First-principles data

PBE0-D3(BJ) predicts that gaseous Cu(acac) (acac: acetylacetonato) has a molecular dipole moment of 0.89 D, a highest occupied molecular orbital (HOMO) energy of -5.90 eV, a calculated ΔE_HOMO-LUMO of 4.65 eV, an E_ZPE of 295.5 kJ mol⁻¹, a standard molar entropy at 298 K of 389 J/(mol K) and a harmonic IR peak position of the most intense band of 1438 1/cm.